First-principles data

## BaHAsO4·H2O (Pbca)
r2SCAN meta-GGA results
heat of formation: -1.7 eV atom⁻¹
observed: BaHAsO4(H2O) (phase not stated): formation enthalpy = -1722 kJ/mol (298 K)

## TaVPt6 (P4/mmm)
r2SCAN meta-GGA results
spectral reflectance R(λ) at 450 nm: 60 %
spectral reflectance R(λ) at 550 nm: 57 %
spectral reflectance R(λ) at 633 nm: 58 %
spectral reflectance R(λ) at 650 nm: 57 %

## CuPt2Pd (Imma)
r2SCAN meta-GGA results
lightness (L*): 88
CIE a*: 1
CIELAB b* (+ yellow, − blue): 4
C* value in CIELAB color space: 4

## Rh3MgLa2Ge4 (P-4m2)
r2SCAN meta-GGA results
imaginary part of the dielectric constant due to interband transitions at 3 eV: 9.5
imaginary part of the dielectric constant due to interband transitions at 5 eV: 7.7

## Pb5SrBr12 (C2/m)
r²SCAN+rVV10 results
hole eff. mass (a direction): 1.7 m0
b-axis hole mass m_h,b: 1.9 m0
effective mass of holes along c*: 9.9 m0

## SnGaBiO5 (C2/c)
r2SCAN meta-GGA results
Ga quadrupolar coupling magnitude: 12.8 MHz
Ga NQR frequency ν_NQR (highest line): 6.50 MHz
electric field gradient V_zz at Sn: 11.8 ×10²¹ V/m²
Sn quadrupolar asymmetry parameter η_Q: 0.37

## ZrTh2Ba3As6 (C2/m)
r²SCAN+rVV10 results
electric field gradient V_zz at Th: 5.69 ×10²¹ V/m²
Th quadrupolar asymmetry parameter η_Q: 0.02
Th quadrupolar coupling magnitude: 428 MHz
Th NQR frequency ν_NQR (highest line): 128 MHz
electric field gradient V_zz at Zr: 0.185 ×10²¹ V/m²
Zr quadrupolar asymmetry parameter η_Q: 0.21

## CoSb3 (Im-3)
r2SCAN meta-GGA results
stiffness coefficient c11: 201 GPa
stiffness coefficient c12: 37.9 GPa
stiffness coefficient c44: 57.3 GPa

## Rb4Sm3BiS8 (R-3m)
r²SCAN+rVV10 results
VB1–VB2 splitting: 0.30 eV

## Au2Y5Si2 (Cmce)
r2SCAN meta-GGA results
Bader partial charge averaged over Y sites: 1.62 e
Bader partial charge averaged over Au sites: -2.08 e
Bader partial charge averaged over Si sites: -1.97 e

## Co8MgLa3 (P3m1)
r2SCAN meta-GGA results
Drude plasma frequency: 1.77 eV
rms electron group velocity at E_F: 1.78 ×10⁵ m/s
electrical resistivity times electron MFP: 30.2 ×10⁻¹⁶ Ω m²
minimum plasma frequency: 0.85 eV
largest intraband plasma frequency: 2.08 eV
resistivity × MFP along the best axis: 22.3 ×10⁻¹⁶ Ω m²

## AuTi2Si2 (P4/mbm)
r2SCAN meta-GGA results
resistivity × MFP, worst axis: 24.3 ×10⁻¹⁶ Ω m²